Computed values

formula	symmetry	case	functional	remark	result
rock-salt cadmium(II) selenide (001)	-	t_film = 8.6 Å	DFT-PBEsol	-	density of states within about 0.2 eV of the Fermi energy 0.203 states/eV per atom
CoPt₂NiSi₄	Pm	-	DFT (LDA)	-	density of states within about 0.4 eV of the Fermi energy 0.308 states/eV per atom
InGaNSb	R3m	substitutional cadmium impurity at the gallium site (CdGa), site fraction 1/7	DFT-PBE	doubtful	ΔE_sub 0.89 eV
Ti₂TaWN₂	P4mm	neutral nitrogen-site vacancy (VN) (next to 4 Ta, 1 Ti and 1 W), simulation box of 24 atoms	DFT-PBEsol	-	density of states within about 0.4 eV of the Fermi energy 0.753 states/eV per atom
BiScSeTe2	-	neutral Te vacancy (next to 1 Bi and 2 Sc) in a sheet, 20-atom cell	DFT-PBEsol	-	out-of-plane distance between the outermost atoms 6.943 Å; mean radial displacement of the defect's first coordination shell (positive outward) -0.050 Å; max. displacement of host atoms 0.450 Å
AuInSeTe	R3m	-	PET-OMat-S (machine-learned potential)	-	incompressibility 37 GPa
ordered Hf₀.₅Zr₀.₅Se₂	C2/m	2D slab, 2-layer-thick film	HSE06@PBE	-	theoretical minimum direct band gap 1.137 eV
MnFeTe₂ (10-10)	P-3m1	t_film = 7.2 Å	DFT (LDA)	-	work function φ 4.68 eV
TiWSi₄ (110)	F222	t_film = 6.0 Å	DFT (LDA)	-	density of states within about 0.2 eV of the Fermi energy 0.632 states/eV per atom
ordered In₀.₅Ga₀.₅S	R3m	-	PBE+D3(BJ)	without LO-TO splitting	highest Γ-point phonon frequency 323 1/cm
InGa₄As₃Sb₂	Imm2	-	PET-OMat-S (machine-learned potential)	-	cell volume per atom 27.4 Å3/atom
In₃Ga₂AlP₆	P1	substitutional cadmium impurity at the indium site (CdIn) (site 1 of 2), site fraction 1/9	r²SCAN+SOC	doubtful: it includes the strain energy of another functional's geometry	ΔE_sub 1.25 eV